First-principles data

Calculations on CuIn2AsTe2 (space group I-4m2) with r2SCAN+rVV10 yield an rms atomic displacement of copper per Cartesian direction at 298 K of 0.133 Å, an rms atomic displacement of indium per Cartesian direction at 298 K of 0.116 Å, an rms atomic displacement of arsenic per Cartesian direction at 298 K of 0.109 Å and an rms atomic displacement of tellurium per Cartesian direction at 298 K of 0.107 Å. With r2SCAN, we obtain for CaZn2 (space group P63/mmc) a median phonon energy weighted by contribution to the resistivity at 77 K of 13 meV. Calculations on V₃MgO₇ (space group Pnma, #62) with r2SCAN+U and HSE06 yield a static dielectric constant ε0 of 10. With r2SCAN+rVV10, we obtain for IrSe2F (space group R3m) (at 300 K) a 3rd-order/2nd-order force ratio in percent for thermal displacements with classical statistics of 15, a 4ph percentage of the scattering rate of heat-carrying modes of 25 and a percentage of lattice thermal conductivity from wave-like tunnelling of 1.